In4SnO7 [Pmn21, no. 31] was studied in r2SCAN meta-GGA, where its formation energy from the elements equals -1.58 eV per atom.
Sr4RuNbO8 [Cmmm] was studied in r2SCAN meta-GGA, where its formation energy from the elements equals -2.79 eV per atom.